Computed values

When ZnBe$_{3}$Se$_{4}$ in Pmn2$_{1}$ is calculated with DD-RSH-CAM with spin-orbit coupling, the calculated bandgap is 4.25 eV.
We ran r2SCAN on the (114) surface of CsTaAs2 in I-42d (remark: may be polar) and found that its specific surface energy is 0.62 J m⁻².
We ran r2SCAN on Sn$_{2}$Ge$_{3}$PI in Fdd2 and found that its modulus of rigidity is 27 GPa and its E is 69 GPa.
When CsMn$_{2}$FeO$_{6}$ in C2/m (temperature: 300) is calculated with r²SCAN+U, the r2SCAN+U BTE 4ph share of heat-carrying phonon scattering at room temperature is 8.3 % and the thermal-conductivity-weighted median phonon mean free path Λ$_{50}$ at room temperature (Boltzmann transport, r2SCAN with Hubbard U) is 24.1 nm.